{"compound": "YIr2B2", "space_group": "Fddd", "method": "DFT (r2SCAN)", "density of states within about 0.2 eV of the Fermi level [states/eV per atom]": 0.429}
{"compound": "Zr2PdNi3Al2", "space_group": "P3m1", "method": "OFR2", "formation energy [eV per atom]": -0.68}